Simulation summary

When the reaction O-H* + MoF6 → O-MoF5* + HF at a full inhibitor layer of trimethoxy(propyl)silane (bound by Si(nPr)(OMe)3 + H* → SiC5H13O2* + CH4O; 2.8 per nm²), less one molecule per cell, on amorphous SiO2 with 4.1 OH per nm² (1.45 nm² cell) is calculated with r2SCAN+rVV10 (remark: one patch of a glass that a learned potential made; the slab has a lower form), the reacting H···F separation at the transition state is 1.24 Å, the reacting Mo···O separation at the transition state is 1.97 Å, the d(O–H)_TS, shortest of 3 reacting pairs is 1.02 Å, the transition-state O···H separation, maximum of 3 reacting pairs is 1.51 Å and the reacting Mo···F separation at the transition state is 2.13 Å.
When the reaction O-H* + MoOF4 → O-MoOF3* + HF at a full inhibitor layer of acetylacetone (enol) (bound by Hacac + OH* → C5H7O2* + H2O; 3.6 per nm²), less one molecule per cell, on non-crystalline Al2O3 with 7.2 surface OH groups per square nanometer (surface cell area 1.11 nm²) is calculated with r2SCAN+rVV10 (remark: one patch of a glass that a learned potential made; the slab has a lower form), the reacting H···F separation at the transition state is 1.23 Å, the reacting Mo···O separation at the transition state is 1.90 Å, the reacting O···H separation at the transition state is 1.13 Å and the reacting Mo···F separation at the transition state is 2.30 Å.